First-principles data

PBE0@PBE run on HfO4Zr (P21, monoclinic), -3.6% isotropic strain within the (001) plane finished: computed VBM–CBM gap = 6.6 eV
PET-OMat-S (machine-learned potential) run on Ge2SiSn (P3m1, trigonal), P3m1 chemical order, 25% hetero-pairs finished: cell volume per atom = 26 Å^3/atom
HSE06@PBE run on MgS2 (R-3m, rhombohedral) finished: computed smallest valence-to-conduction band gap at the same k-point = 2.176 eV
HSE06@PBE run on AgAuF4 (I4/mcm) finished: computed smallest valence-to-conduction band gap at the same k-point = 3.214 eV
PBE+D3(BJ) run on Ga4S2SeTe (P3m1, trigonal) finished: cell volume per atom = 24 Å^3/atom
LDA+U run on Hf2MgO5 (Cmcm, orthorhombic), same cell size and shape as MgTi2O5 finished: computed smallest valence-to-conduction band gap at the same k-point = 5.180 eV
DFT-PBE run on FeMnNi5Pd (Amm2, orthorhombic) finished: density of electronic states g(E) within roughly 0.2 eV on either side of the Fermi level = 0.707 states/eV per atom, spin polarization P close to the Fermi level = -45.95 %, maximum spin magnetic moment on a single atom = 3.452 Bohr magnetons
GFN1-xTB (tight binding) run on Ge7Si3 (R3m, rhombohedral), +3% uniaxial deformation along [0001] finished: energy relative to the unstrained structure = 7.140 meV atom⁻¹, uniaxial stress σ (positive in tension) = 3.152 GPa